DFT results

Q: What does r²SCAN+rVV10 give for the reaction WF6 → WF5* + F* at a full inhibitor layer of bis(dimethylamino)dimethylsilane (bound by SiMe2(NMe2)2 + H* → SiC4H12N* + C2H7N; 1.8 per nm²) on amorphous Al2O3 surface bearing 7.2 OH groups per nm² (A = 1.11 nm² per cell) (remark: not checked against measurements; from a constrained structure, not a true saddle; one patch of a glass that a learned potential made; other bonds change too; the slab has a lower form; the top may be a constrained point on the way into the layer)?
A: The E_TS relative to the separated reactants is -0.23 eV and the increase in TS energy caused by the inhibitor, relative to the uninhibited surface, each at its best site is 1.23 eV.

Q: What does optB88-vdW//r²SCAN+rVV10 give for the reaction C6H17N2Si* + H2 → SiMe2(NMe2)2 + H* at a full inhibitor layer of bis(dimethylamino)dimethylsilane (bound by SiMe2(NMe2)2 → SiC6H17N2* + ½ H2; 0.7 per nm²) on clean (0001) facet of Co (A = 1.47 nm² per cell) (remark: r2SCAN+rVV10 missed its lab check on layers' densities and losses; a higher saddle may lie on the way)?
A: The E_TS relative to the separated reactants is 0.40 eV.

Task: estimate the r²SCAN+rVV10 result for the reaction HfCp(NMe2)3 → C11H22HfN3* + H* (by C-H scission; HfCp(NMe2)3 = (cyclopentadienyl)tris(dimethylamido)hafnium) at a full inhibitor layer of isopropanol (bound by iPrOH → C3H7O* + ½ H2; 3.8 per nm²), less one molecule per cell, on clean (0001) facet of Ru (A = 1.57 nm² per cell) (remark: not checked against measurements; an unconfirmed saddle; the inhibitors move aside, over an unknown barrier).
Answer: E_TS relative to the separated reactants -0.85 eV, activation barrier relative to the adsorbed state 0.61 eV and increase in TS energy caused by the inhibitor, relative to the uninhibited surface, each at its best site 2.20 eV

Task: estimate the r²SCAN+rVV10 result for the reaction [C4H10O2Si]H* + HfCp(NMe2)3 → [C4H10O2Si]Hf(C5H5)(NMe2)2* + HNMe2 (HfCp(NMe2)3 = (cyclopentadienyl)tris(dimethylamido)hafnium) at a full inhibitor layer of butyltrihydroxysilane (bound by Si(nBu)(OH)3 + H* → SiC4H11O2* + H2O; 2.8 per nm²) on amorphous SiO2 surface bearing 4.1 OH groups per nm² (A = 1.45 nm² per cell) (remark: not checked against measurements; from a constrained structure, not a true saddle; one patch of a glass that a learned potential made; the slab has a lower form; the true top may be higher).
Answer: E_TS relative to the separated reactants -0.43 eV and activation barrier relative to the adsorbed state 0.56 eV

Q: What does r²SCAN+rVV10 give for the reaction Mo(CO)6 → Mo(CO)5* + CO at a full inhibitor layer of benzotriazole (bound by benzotriazole + NH2* → C6H4N3* + NH3; 3.4 per nm²), less one molecule per cell, on a-Si3N4 slab terminated by NH2 (4.3 nm⁻²) and NH (4.3 nm⁻²) (A = 1.16 nm² per cell) (remark: not checked against measurements; its edge-sharing tetrahedra may be unusually reactive; one patch of a glass that a learned potential made; the slab has a lower form)?
A: The E_TS relative to the separated reactants is 0.90 eV, the activation barrier relative to the adsorbed state is 1.59 eV, the increase in TS energy caused by the inhibitor, relative to the uninhibited surface, each at its best site is 0.36 eV, the reaction energy to the adsorbed products, relative to the separated reactants is 0.57 eV and the reaction energy from the separated reactants to the separated products is 0.28 eV.

Task: estimate the optB88-vdW//r²SCAN+rVV10 result for the reaction RuO4 → RuO4* (between the inhibitors) at a full inhibitor layer of 1-hexyne (bound by BuCCH → C6H9* + ½ H2; 6.1 per nm²) on clean (111) facet of Cu (A = 1.48 nm² per cell) (remark: not checked against measurements; the inhibitors move aside, over an unknown barrier; the top may be a constrained point on the way into the layer).
Answer: E_TS relative to the separated reactants 0.32 eV

Q: What does r²SCAN+rVV10 give for the reaction Hf(NEtMe)4 → C12H31HfN4* + H* (by C-H scission; Hf(NEtMe)4 = tetrakis(ethylmethylamido)hafnium) at a full inhibitor layer of aniline (bound by aniline → C6H6N* + ½ H2; 2.0 per nm²) on bare W(110) (1.48 nm² cell) (remark: not checked against measurements; an unconfirmed saddle)?
A: The E_TS relative to the separated reactants is -0.64 eV, the activation barrier relative to the adsorbed state is 0.53 eV and the increase in TS energy caused by the inhibitor, relative to the uninhibited surface, each at its best site is 2.77 eV.

Q: What does optB88-vdW//r²SCAN+rVV10 give for the reaction RuCp2 → C10H9Ru* + H* (by C-H scission, with the H going to the surface's N; RuCp2 = bis(cyclopentadienyl)ruthenium) at a full inhibitor layer of trimethoxy(propyl)silane (bound by Si(nPr)(OMe)3 → SiC5H13O2* + CH3O*; 1.7 per nm²), less one molecule per cell, on bare TiN(100) (1.78 nm² cell) (remark: not checked against measurements)?
A: The E_TS relative to the separated reactants is 0.10 eV, the activation barrier relative to the adsorbed state is 1.13 eV, the increase in TS energy caused by the inhibitor, relative to the uninhibited surface, each at its best site is -0.21 eV and the reaction energy to the adsorbed products, relative to the separated reactants is -0.12 eV.

Task: estimate the HSE06-D3(BJ)//r²SCAN+rVV10 result for the reaction O-H* + Hf(NMe2)4 → O-Hf(NMe2)3* + HNMe2 (Hf(NMe2)4 = tetrakis(dimethylamido)hafnium) at a full inhibitor layer of butylphosphonic acid (bound by BuPO3H2 + OH* → PC4H10O3* + H2O; 4.5 per nm²), less one molecule per cell, on hydroxylated monoclinic ZrO2(-111), with 4.5 bridging OH per nm² (1.33 nm² cell) (remark: not checked against measurements; a higher saddle may lie on the way; an unconfirmed saddle; the reference layer relaxed to a lower form).
Answer: E_TS relative to the separated reactants 0.82 eV, activation barrier relative to the adsorbed state 1.73 eV and increase in TS energy caused by the inhibitor, relative to the uninhibited surface, each at its best site 3.53 eV

Task: estimate the r²SCAN on r²SCAN+rVV10 geometries result for the reaction Si-F + H2O → Si-OH + HF of one molecule with one Si-F bond in fluorine-doped silicate glass (SiOF) with 7 at% F (Si36F8O68 supercell) (averaged over 3 representative bonds) (remark: barely checked against measurements; the glass is a bond-switching model; probably about 0.2 eV too low, to judge by coupled cluster on molecules).
Answer: transition state energy E_TS (referenced to the free gas and pristine glass) 1.07 eV and activation energy E_a from the lowest-energy pre-reaction state at the bond 1.23 eV

Q: What does ωB97M-V//r²SCAN+rVV10 give for the reaction O-H* + Hf(OtBu)4 → O-Hf(OtBu)3* + tBuOH (Hf(OtBu)4 = tetrakis(tert-butoxo)hafnium) at a full inhibitor layer of bis(dimethylamino)dimethylsilane (bound by SiMe2(NMe2)2 + H* → SiC4H12N* + C2H7N; 1.7 per nm²) on amorphous HfO2 surface bearing 6.7 OH groups per nm² (A = 1.19 nm² per cell) (remark: not checked against measurements; a higher saddle may lie on the way; a surface atom is drawn up, over an unknown barrier; an unconfirmed saddle; one patch of a glass that a learned potential made)?
A: The E_TS relative to the separated reactants is 0.41 eV and the increase in TS energy caused by the inhibitor, relative to the uninhibited surface, each at its best site is 2.54 eV.

Task: estimate the HSE06-D3(BJ)//r²SCAN+rVV10 result for the reaction O-H* + MoCl5 → O-MoCl4* + HCl at a full inhibitor layer of acetylacetone (enol) (bound by Hacac + OH* → C5H7O2* + H2O; 2.0 per nm²) on amorphous TiO2 surface bearing 4.1 OH groups per nm² (A = 1.46 nm² per cell) (remark: not checked against measurements; one patch of a glass that a learned potential made).
Answer: E_TS relative to the separated reactants -0.72 eV, activation barrier relative to the adsorbed state 0.41 eV, increase in TS energy caused by the inhibitor, relative to the uninhibited surface, each at its best site 0.40 eV, reaction energy to the adsorbed products, relative to the separated reactants -1.73 eV and reaction energy from the separated reactants to the separated products -1.45 eV

Q: What does rev-vdW-DF2//r²SCAN+rVV10 give for the reaction Ru(tmm)(CO)3 → Ru(tmm)(CO)2* + CO (Ru(tmm)(CO)3 = tricarbonyl(trimethylenemethane)ruthenium) at a full inhibitor layer of (dimethylamino)trimethylsilane (bound by SiMe3(NMe2) + H* → SiC3H9* + C2H7N; 2.5 per nm²) on amorphous Si2N2O with 1.7 NH2, 3.4 OH and 3.4 NH per nm² (1.18 nm² cell) (remark: not checked against measurements; a spectator ligand has slipped on or left its metal; from a constrained structure, not a true saddle; its edge-sharing tetrahedra may be unusually reactive; one patch of a glass that a learned potential made; the slab has a lower form)?
A: The E_TS relative to the separated reactants is 2.46 eV, the activation barrier relative to the adsorbed state is 2.82 eV and the increase in TS energy caused by the inhibitor, relative to the uninhibited surface, each at its best site is 1.43 eV.

Task: estimate the rev-vdW-DF2//r²SCAN+rVV10 result for the reaction [C6H5N]H* + MoO2Cl2 → [C6H5N]MoO2Cl* + HCl at a full inhibitor layer of aniline (bound by aniline + OH* → C6H6N* + H2O; 2.7 per nm²), less one molecule per cell, on amorphous MoO3 with 4.1 OH per nm² (a model of molybdenum's native oxide) (1.46 nm² cell) (remark: not checked against measurements; a structure isn't fully relaxed; from a constrained structure, not a true saddle; one patch of a glass that a learned potential made).
Answer: E_TS relative to the separated reactants 0.68 eV and activation barrier relative to the adsorbed state 1.56 eV

Task: estimate the rev-vdW-DF2//r²SCAN+rVV10 result for the reaction Ru(tmm)(CO)3 → Ru(tmm)(CO)2* + CO* (Ru(tmm)(CO)3 = tricarbonyl(trimethylenemethane)ruthenium) at a full inhibitor layer of 3-hexyne (bound by hexyne → C6H9* + ½ H2; 3.3 per nm²) on clean (110) facet of Mo (A = 1.54 nm² per cell) (remark: not checked against measurements; from a constrained structure, not a true saddle).
Answer: E_TS relative to the separated reactants 1.64 eV, activation barrier relative to the adsorbed state 2.06 eV and increase in TS energy caused by the inhibitor, relative to the uninhibited surface, each at its best site 6.39 eV

Task: estimate the r²SCAN+rVV10 result for the reaction P-O + NH3 → P-NH2 + H-O of one molecule with one P-O bond in borophosphosilicate glass with three B and two P to 14 Si (modelled as Si28B6P4O75) (at one 1.58 Å bond picked for a low transition state and for a low product, with the attacked P bonded to 4 O, and the leaving O to 1 P and 1 Si at an angle of 122° to the bond) (remark: barely checked against measurements; the glass is a bond-switching model; probably about 0.2 eV too low, to judge by coupled cluster on molecules).
Answer: transition state energy E_TS (referenced to the free gas and pristine glass) 0.96 eV